According to PBEsol+DMFT at 600 K, CuFeO(PO4) (C2/c, no. 15) (double counting: following, kelvin: 600) has a proportion of states on the magnetic ions at the poorer edge of the DMFT band gap, defined as 0 if the gap is absent or set by a broad band of 4 %.

According to r2SCAN, Ra2FeMoO6 (P-6m2, no. 187) has a net magnetization of 0.40 μ_B/atom.

At the r2SCAN level, GdHfB8 (Cmmm, no. 65) shows a cell volume per atom of 9.7 Å³ per atom.

At the r²SCAN+rVV10 level, Fe2TeO6 (P4_2/mnm, no. 136) shows a mass density of 5.80 g/cm³, a decomposition energy (negative if stable) of -72 meV atom⁻¹ and a cohesive energy of 4.76 eV/atom.